Relaxed structures from a DFT study of Al on Mg's site in MgZnSe2 (P-4m2)

They can include metastable forms and reference structures, such as a clean host or a free molecule. Learned potentials proposed many of the starting structures, and made any amorphous part.

A periodic cell (AlMg11Se24Zn12, charge +1), relaxed in r2SCAN+rVV10:
48
Lattice="-4.0806 -8.1612 -5.8158 4.0806 -8.1612 5.8158 -8.1612 4.0806 5.8158" pbc="T T T"
Zn -6.158 -6.157 -2.927
Se -6.138 -4.111 -1.559
Se -2.067 -4.122 -1.551
Se -2.06 -12.198 -1.537
Se -6.112 -8.17 -1.535
Se -2.051 -8.166 -1.516
Mg -4.099 -12.218 -0.003
Mg -4.09 -8.18 0.024
Mg -8.153 -4.093 0.01
Mg -4.106 -4.107 -0.014
Se -0.011 -14.38 1.431
Se 0 -1.947 1.426
Se -8.141 -6.133 1.512
Se -4.072 -6.129 1.524
Se 0.031 -6.114 1.543
Se -4.096 -2.054 1.496
Se -8.15 -2.041 1.503
Se -4.1 -10.215 1.565
Se 0.017 -10.206 1.551
Zn -6.146 -10.162 2.926
Zn -2.038 -10.2 2.917
Zn -10.166 -6.082 2.883
Zn -6.105 -6.116 2.909
Zn -2.031 -6.118 2.898
Zn -10.171 -2.086 2.886
Zn -6.121 -2.055 2.905
Zn -2.076 -2.014 2.877
Se -2.022 -4.052 4.247
Se -2.001 -8.153 4.289
Se -6.107 -8.146 4.31
Se -6.123 -4.083 4.29
Se -6.12 -0.018 4.295
Se -6.222 -12.24 4.374
Se 2.132 -8.156 4.369
Mg -4.049 -8.152 5.81
Mg -8.165 -8.139 5.789
Mg -8.152 -4.082 5.826
Mg -4.065 -4.071 5.781
Mg -8.175 -0.022 5.781
Mg -4.075 -0.011 5.809
Mg 0 -8.143 5.856
Se -4.08 -6.102 7.33
Se -4.07 -2.05 7.339
Se -0.044 -6.088 7.357
Zn -6.09 -6.152 8.728
Zn -2.084 -6.151 8.744
Zn -6.083 -1.996 8.728
Al -4.085 -4.084 11.623

A periodic cell (AlMg11Se24Zn12, charge -1), relaxed in r2SCAN+rVV10:
48
Lattice="-4.0806 -8.1612 -5.8158 4.0806 -8.1612 5.8158 -8.1612 4.0806 5.8158" pbc="T T T"
Zn -2.172 -10.076 -3.017
Zn -6.153 -6.121 -2.875
Zn -1.983 -6.181 -2.787
Se -2.148 -12.057 -1.607
Se -6.162 -8.158 -1.519
Se -2.038 -8.188 -1.456
Se -6.158 -4.058 -1.531
Se -2.044 -4.144 -1.477
Mg -0.09 -12.426 -0.106
Mg -4.117 -8.155 0.009
Mg -8.175 -4.081 0.03
Mg -4.115 -4.071 0
Mg -0.013 -8.104 0.12
Mg -0.027 -4.033 0.103
Se -0.041 -1.72 1.301
Se 0.002 -10.315 1.438
Se -4.063 -10.212 1.518
Se -8.191 -6.113 1.533
Se -4.133 -6.11 1.525
Se -8.172 -2.035 1.541
Se -4.14 -2.039 1.543
Se 0.066 -6.068 1.585
Se 0.04 -14.325 1.659
Zn -1.994 -6.093 2.796
Zn -2.004 -1.967 2.8
Zn 1.985 -10.369 2.865
Zn -6.097 -10.203 2.883
Zn -1.991 -10.196 2.855
Zn -6.151 -6.114 2.934
Zn -6.146 -2.062 2.959
Se -2.059 -8.152 4.238
Se -2.069 -4.027 4.202
Se -6.158 -12.267 4.321
Se 1.939 -8.424 4.306
Se -6.112 -8.164 4.286
Se -6.166 -4.092 4.332
Se -6.16 -0.007 4.32
Al -8.288 -11.708 5.476
Mg -4.072 -8.168 5.793
Mg -0.059 -8.183 5.811
Mg -4.075 -4.087 5.788
Mg -0.044 -4.058 5.753
Mg -4.115 -0.006 5.842
Se -4.086 -6.137 7.327
Se -0.014 -6.103 7.322
Se -4.032 -2.062 7.307
Zn -2.063 -6.17 8.724
Zn -5.065 -1.978 9.574

A periodic cell (AlMg11Se24Zn12, charge -1), relaxed in r2SCAN+rVV10:
48
Lattice="-4.0806 -8.1612 -5.8158 4.0806 -8.1612 5.8158 -8.1612 4.0806 5.8158" pbc="T T T"
Zn -6.309 -6.066 -2.904
Se -2.089 -4.189 -1.601
Se -2.045 -12.25 -1.527
Se -6.147 -8.137 -1.535
Se -6.234 -4.07 -1.48
Se -2 -8.228 -1.445
Mg -4.07 -4.071 -0.075
Mg -0.123 -4.081 -0.065
Mg -4.077 -12.224 0.006
Mg -0.02 -12.174 0.025
Mg -8.171 -8.135 0.014
Mg -4.09 -8.126 -0.019
Mg 0.039 -8.144 0.058
Mg -8.33 -4.038 0.054
Al -11.629 -3.956 0.419
Se -0.271 -14.197 1.5
Se -4.102 -10.174 1.529
Se -4.066 -6.095 1.525
Se -7.966 -1.976 1.52
Se -4.046 -2.04 1.507
Se -0.003 -1.999 1.483
Se 0.007 -10.167 1.604
Se -8.122 -6.127 1.552
Se 0.057 -6.085 1.562
Zn -10.065 -3.135 2.116
Zn -6.16 -10.169 2.876
Zn -2.06 -10.207 2.932
Zn -10.192 -6.136 2.919
Zn -6.088 -6.116 2.925
Zn -2.01 -6.114 2.889
Zn -6.022 -2.005 2.947
Zn -2.048 -2.01 2.886
Zn 2.077 -6.214 3.023
Zn 2.023 -10.213 3.116
Se -6.206 -12.282 4.174
Se -6.12 -8.171 4.311
Se -1.987 -8.137 4.288
Se -6.099 -4.068 4.306
Se -2.026 -4.053 4.274
Se -6.142 0.026 4.338
Se 2.281 -8.175 4.47
Mg -4.044 -8.152 5.806
Mg 0.105 -8.155 5.79
Mg -4.057 -4.076 5.821
Se -4.207 -6.119 7.313
Se -0.147 -6.121 7.315
Se -4.109 -2.027 7.33
Zn -2.193 -6.205 8.646

A periodic cell (AlMg23Se48Zn24, charge +1), relaxed in r2SCAN+rVV10:
96
Lattice="0 8.1612 11.6317 8.1612 -12.2419 0 8.1612 12.2419 0" pbc="T T T"
Mg 8.155 -4.093 0.001
Mg 4.083 0.004 0.022
Mg 8.159 0.007 0.003
Mg 12.233 0.004 0.025
Mg 4.09 4.096 -0.001
Mg 8.157 4.104 0.011
Mg 12.224 4.096 0
Se 8.158 -10.307 1.443
Se 8.158 10.308 1.443
Se 8.159 -6.153 1.519
Se 4.088 -2.042 1.514
Se 8.159 -2.046 1.521
Se 12.23 -2.043 1.516
Se 12.227 2.049 1.519
Se 4.088 2.05 1.518
Se 8.157 2.056 1.533
Se 4.079 6.126 1.529
Se 12.241 6.126 1.53
Se 8.158 6.164 1.529
Zn 6.121 -6.124 2.9
Zn 10.199 -6.124 2.898
Zn 6.129 -2.041 2.913
Zn 10.189 -2.041 2.915
Zn 2.077 2.009 2.896
Zn 6.124 2.046 2.925
Zn 10.188 2.05 2.928
Zn 14.239 2.008 2.898
Zn 6.117 6.128 2.908
Zn 10.201 6.13 2.905
Zn 6.079 10.232 2.895
Zn 10.238 10.234 2.895
Se 6.114 -4.086 4.286
Se 10.203 -4.087 4.286
Se 2.034 -0.002 4.293
Se 6.11 -0.004 4.295
Se 10.204 -0.002 4.296
Se 14.28 -0.004 4.295
Se 2.016 4.057 4.253
Se 6.103 4.097 4.297
Se 10.208 4.1 4.298
Se 14.297 4.057 4.255
Se 6.132 8.194 4.261
Se 10.183 8.195 4.26
Mg 8.158 -4.079 5.803
Mg 4.084 -0.009 5.836
Mg 8.157 0.006 5.813
Mg 12.229 -0.011 5.836
Mg 4.05 4.091 5.812
Mg 8.155 4.089 5.815
Mg 12.26 4.091 5.813
Mg 16.318 4.074 5.805
Mg 4.084 8.171 5.806
Mg 8.157 8.177 5.811
Mg 12.229 8.174 5.804
Mg 8.157 12.246 5.829
Se 8.158 -6.115 7.339
Se 8.16 -2.047 7.349
Se 4.072 2.048 7.336
Se 8.158 2.041 7.337
Se 12.245 2.047 7.337
Se 8.159 6.135 7.336
Se 8.161 10.206 7.349
Se 8.159 14.293 7.342
Se 4.053 6.142 7.356
Se 12.263 6.144 7.356
Se 4.059 10.183 7.377
Se 12.261 10.185 7.377
Zn 6.147 -1.996 8.734
Zn 10.174 -1.996 8.735
Zn 6.117 2.054 8.706
Zn 10.2 2.055 8.706
Zn 2.011 6.091 8.728
Zn 6.118 6.122 8.716
Zn 10.199 6.121 8.719
Zn 14.302 6.091 8.724
Zn 6.122 10.207 8.735
Zn 10.199 10.208 8.736
Zn 6.119 14.28 8.716
Zn 10.199 14.28 8.716
Se 6.11 0.015 10.113
Se 10.206 0.015 10.112
Se 2.043 4.081 10.112
Se 6.122 4.082 10.096
Se 10.191 4.082 10.098
Se 14.268 4.082 10.111
Se 6.1 8.161 10.108
Se 10.218 8.161 10.107
Se 6.124 12.251 10.106
Se 10.192 12.252 10.107
Se 1.935 8.164 10.19
Se 14.379 8.165 10.19
Mg 8.157 -0.002 11.603
Mg 4.091 4.073 11.626
Mg 12.22 4.074 11.627
Al 16.317 8.162 11.63
Mg 8.154 16.33 11.602

A periodic cell (AlMg11Se24Zn12, charge +1), relaxed in HSE06:
48
Lattice="-4.0806 -8.1612 -5.8158 4.0806 -8.1612 5.8158 -8.1612 4.0806 5.8158" pbc="T T T"
Zn -6.158 -6.157 -2.924
Se -6.137 -4.11 -1.554
Se -2.061 -12.198 -1.532
Se -6.112 -8.17 -1.529
Se -2.051 -8.166 -1.51
Se -2.067 -4.122 -1.546
Mg -4.1 -12.218 -0.002
Mg -4.091 -8.18 0.024
Mg -8.152 -4.093 0.01
Mg -4.107 -4.107 -0.014
Se -0.012 -14.38 1.426
Se -0.001 -1.947 1.422
Se 0.015 -10.206 1.547
Se -8.141 -6.134 1.507
Se -4.071 -6.129 1.518
Se 0.03 -6.114 1.539
Se -4.095 -2.055 1.491
Se -8.151 -2.042 1.497
Se -4.099 -10.215 1.56
Zn -6.146 -10.161 2.925
Zn -2.039 -10.2 2.919
Zn -10.167 -6.083 2.882
Zn -6.104 -6.115 2.908
Zn -2.032 -6.118 2.9
Zn -10.171 -2.086 2.885
Zn -6.121 -2.054 2.904
Zn -2.077 -2.014 2.879
Se -2 -8.153 4.294
Se -6.106 -8.145 4.314
Se -6.123 -4.082 4.295
Se -2.021 -4.053 4.252
Se -6.119 -0.017 4.299
Se -6.221 -12.239 4.379
Se 2.131 -8.156 4.374
Mg -4.047 -8.153 5.809
Mg -8.165 -8.139 5.789
Mg -8.152 -4.082 5.826
Mg -4.063 -4.071 5.78
Mg -8.175 -0.022 5.781
Mg -4.074 -0.011 5.809
Mg 0 -8.143 5.856
Se -4.08 -6.103 7.324
Se -4.071 -2.05 7.334
Se -0.044 -6.088 7.351
Zn -6.091 -6.153 8.728
Zn -2.084 -6.15 8.742
Zn -6.084 -1.996 8.728
Al -4.084 -4.084 11.623

A periodic cell (AlMg11Se24Zn12, charge -1), relaxed in HSE06 with forces of up to 0.11 eV/Å left:
48
Lattice="-4.0806 -8.1612 -5.8158 4.0806 -8.1612 5.8158 -8.1612 4.0806 5.8158" pbc="T T T"
Zn -2.179 -10.082 -3.026
Zn -6.165 -6.131 -2.876
Zn -1.981 -6.181 -2.783
Se -2.145 -12.057 -1.596
Se -6.162 -8.17 -1.512
Se -2.035 -8.198 -1.454
Se -6.157 -4.064 -1.526
Se -2.039 -4.136 -1.475
Mg -0.091 -12.438 -0.099
Mg -4.112 -8.156 0.009
Mg -8.179 -4.083 0.029
Mg -4.108 -4.07 -0.001
Mg -0.016 -8.1 0.123
Mg -0.032 -4.029 0.116
Se -0.035 -1.705 1.272
Se -0.002 -10.317 1.423
Se -4.061 -10.213 1.516
Se -8.193 -6.111 1.531
Se -4.135 -6.109 1.519
Se -8.174 -2.036 1.534
Se -4.131 -2.043 1.547
Se 0.082 -6.067 1.583
Se 0.038 -14.327 1.67
Zn -1.987 -6.086 2.79
Zn -1.983 -1.976 2.795
Zn 1.982 -10.364 2.861
Zn -6.099 -10.209 2.888
Zn -1.988 -10.193 2.86
Zn -6.153 -6.116 2.935
Zn -6.146 -2.056 2.958
Se -2.058 -8.141 4.244
Se -2.07 -4.029 4.214
Se -6.167 -12.271 4.335
Se 1.949 -8.427 4.323
Se -6.12 -8.169 4.294
Se -6.17 -4.089 4.337
Se -6.169 -0.005 4.334
Al -8.286 -11.679 5.473
Mg -4.074 -8.168 5.792
Mg -0.056 -8.189 5.814
Mg -4.079 -4.094 5.788
Mg -0.043 -4.058 5.754
Mg -4.117 0.003 5.84
Se -4.084 -6.14 7.325
Se -0.022 -6.104 7.31
Se -4.024 -2.06 7.287
Zn -2.062 -6.169 8.729
Zn -5.085 -1.976 9.538

A periodic cell (AlMg11Se24Zn12, net moment 1 μB), relaxed in HSE06:
48
Lattice="-4.0806 -8.1612 -5.8158 4.0806 -8.1612 5.8158 -8.1612 4.0806 5.8158" pbc="T T T"
Zn -6.158 -6.152 -2.927
Se -2.058 -12.203 -1.527
Se -6.111 -8.17 -1.525
Se -2.046 -8.164 -1.507
Se -6.138 -4.106 -1.546
Se -2.066 -4.116 -1.537
Mg -4.094 -12.221 -0.001
Mg -4.085 -8.18 0.019
Mg 0.006 -8.163 0.01
Mg -8.156 -4.091 0.009
Mg -4.103 -4.103 -0.014
Se -0.008 -14.376 1.433
Se 0.003 -1.948 1.425
Se 0.007 -10.21 1.534
Se -8.138 -6.133 1.502
Se -4.071 -6.129 1.514
Se 0.024 -6.113 1.528
Se -4.094 -2.051 1.489
Se -8.148 -2.04 1.494
Se -4.1 -10.213 1.552
Zn -6.146 -10.165 2.927
Zn -2.04 -10.2 2.914
Zn -10.164 -6.086 2.889
Zn -6.103 -6.116 2.908
Zn -2.03 -6.118 2.898
Zn -10.171 -2.078 2.889
Zn -6.12 -2.055 2.903
Zn -2.07 -2.018 2.875
Se -1.999 -8.154 4.296
Se -6.109 -8.145 4.319
Se -6.122 -4.082 4.301
Se -2.021 -4.056 4.26
Se -6.122 -0.018 4.305
Se -6.222 -12.241 4.38
Se 2.13 -8.158 4.368
Mg -4.048 -8.153 5.807
Al 4.07 -8.16 5.81
Mg -8.17 -8.147 5.793
Mg 0.009 -8.143 5.85
Mg -4.062 -4.073 5.785
Mg -8.179 -0.016 5.785
Mg -4.073 -0.011 5.808
Se -4.082 -6.106 7.319
Se -0.043 -6.093 7.346
Se -4.072 -2.05 7.328
Zn -6.1 -6.153 8.727
Zn -2.084 -6.151 8.741
Zn -6.091 -2 8.731

A periodic cell (AlMg11Se24Zn12, charge +1), relaxed in DD-RSH-CAM:
48
Lattice="-4.0806 -8.1612 -5.8158 4.0806 -8.1612 5.8158 -8.1612 4.0806 5.8158" pbc="T T T"
Zn -6.158 -6.157 -2.924
Se -2.06 -12.198 -1.52
Se -6.112 -8.17 -1.516
Se -2.05 -8.166 -1.498
Se -6.137 -4.11 -1.541
Se -2.067 -4.122 -1.534
Mg -4.099 -12.218 -0.002
Mg -4.09 -8.18 0.024
Mg -8.153 -4.093 0.01
Mg -4.106 -4.107 -0.014
Se -0.012 -14.38 1.413
Se -0.001 -1.947 1.409
Se -4.1 -10.215 1.548
Se 0.016 -10.207 1.534
Se -8.141 -6.134 1.494
Se -4.071 -6.129 1.506
Se 0.03 -6.114 1.526
Se -4.095 -2.055 1.479
Se -8.151 -2.042 1.485
Zn -6.147 -10.161 2.925
Zn -2.039 -10.2 2.919
Zn -10.167 -6.083 2.882
Zn -6.105 -6.115 2.908
Zn -2.032 -6.118 2.9
Zn -10.172 -2.086 2.885
Zn -6.121 -2.053 2.904
Zn -2.076 -2.014 2.879
Se -2 -8.153 4.307
Se -6.107 -8.145 4.327
Se -6.123 -4.081 4.307
Se -2.021 -4.053 4.265
Se -6.12 -0.017 4.312
Se -6.221 -12.239 4.391
Se 2.132 -8.157 4.386
Mg -4.048 -8.153 5.809
Mg -8.165 -8.139 5.789
Mg -8.152 -4.082 5.826
Mg -4.064 -4.071 5.781
Mg -8.175 -0.022 5.781
Mg -4.075 -0.011 5.809
Mg 0.001 -8.144 5.857
Se -4.08 -6.103 7.311
Se -0.044 -6.089 7.339
Se -4.071 -2.051 7.321
Zn -6.091 -6.153 8.728
Zn -2.084 -6.15 8.743
Zn -6.084 -1.996 8.728
Al -4.084 -4.084 11.622

A periodic cell (AlMg11Se24Zn12, charge -1), relaxed in DD-RSH-CAM with forces of up to 0.14 eV/Å left:
48
Lattice="-4.0806 -8.1612 -5.8158 4.0806 -8.1612 5.8158 -8.1612 4.0806 5.8158" pbc="T T T"
Zn -2.168 -10.074 -3.023
Zn -6.168 -6.13 -2.872
Zn -1.979 -6.176 -2.783
Se -2.156 -12.051 -1.575
Se -6.16 -8.167 -1.496
Se -6.158 -4.063 -1.508
Se -2.036 -4.133 -1.452
Se -2.032 -8.19 -1.428
Mg -0.093 -12.451 -0.104
Mg -4.112 -8.159 0.014
Mg -8.174 -4.081 0.034
Mg -4.109 -4.073 0
Mg -0.008 -8.102 0.13
Mg -0.022 -4.024 0.117
Se -0.03 -1.708 1.272
Se 0 -10.322 1.41
Se -4.07 -10.214 1.51
Se -8.184 -6.117 1.515
Se -4.121 -6.111 1.508
Se -8.171 -2.032 1.521
Se -4.132 -2.045 1.532
Se 0.103 -6.064 1.579
Se 0.036 -14.326 1.662
Zn -1.974 -6.091 2.802
Zn -1.984 -1.974 2.797
Zn 1.985 -10.358 2.859
Zn -6.111 -10.21 2.901
Zn -1.989 -10.198 2.859
Zn -6.146 -6.12 2.935
Zn -6.145 -2.059 2.96
Se -2.064 -4.032 4.223
Se -6.155 -12.273 4.348
Se 1.938 -8.413 4.331
Se -6.121 -8.169 4.312
Se -2.057 -8.147 4.258
Se -6.171 -4.095 4.348
Se -6.164 -0.006 4.341
Al -8.278 -11.655 5.455
Mg -4.075 -8.168 5.79
Mg -0.061 -8.189 5.817
Mg -4.08 -4.099 5.777
Mg -0.05 -4.061 5.765
Mg -4.116 -0.001 5.835
Se -4.087 -6.136 7.306
Se -0.022 -6.108 7.303
Se -4.025 -2.068 7.262
Zn -2.066 -6.166 8.73
Zn -5.162 -1.981 9.469

A periodic cell (AlMg11Se24Zn12, net moment 1 μB), relaxed in DD-RSH-CAM:
48
Lattice="-4.0806 -8.1612 -5.8158 4.0806 -8.1612 5.8158 -8.1612 4.0806 5.8158" pbc="T T T"
Zn -6.157 -6.152 -2.927
Se -2.058 -12.203 -1.514
Se -6.111 -8.17 -1.513
Se -2.045 -8.164 -1.495
Se -6.138 -4.106 -1.533
Se -2.065 -4.116 -1.525
Mg -4.093 -12.221 -0.001
Mg -4.084 -8.18 0.019
Mg 0.006 -8.163 0.01
Mg -8.156 -4.091 0.009
Mg -4.102 -4.103 -0.014
Se -0.008 -14.376 1.42
Se 0.004 -1.948 1.412
Se -4.101 -10.213 1.54
Se 0.007 -10.21 1.521
Se -8.138 -6.133 1.49
Se -4.071 -6.129 1.501
Se 0.024 -6.113 1.515
Se -4.094 -2.051 1.476
Se -8.148 -2.04 1.481
Zn -6.147 -10.164 2.927
Zn -2.04 -10.2 2.914
Zn -10.165 -6.086 2.889
Zn -6.103 -6.116 2.909
Zn -2.03 -6.118 2.898
Zn -10.172 -2.078 2.889
Zn -6.12 -2.055 2.903
Zn -2.07 -2.017 2.875
Se -1.999 -8.154 4.309
Se -6.11 -8.145 4.331
Se -6.122 -4.082 4.314
Se -2.021 -4.056 4.273
Se -6.122 -0.018 4.318
Se -6.222 -12.24 4.393
Se 2.131 -8.158 4.38
Mg -4.048 -8.153 5.808
Al 4.07 -8.16 5.81
Mg -8.169 -8.147 5.793
Mg 0.01 -8.143 5.85
Mg -4.063 -4.073 5.785
Mg -8.179 -0.016 5.785
Mg -4.074 -0.012 5.808
Se -4.083 -6.106 7.306
Se -0.044 -6.093 7.334
Se -4.072 -2.05 7.316
Zn -6.1 -6.153 8.727
Zn -2.085 -6.151 8.742
Zn -6.091 -2 8.731
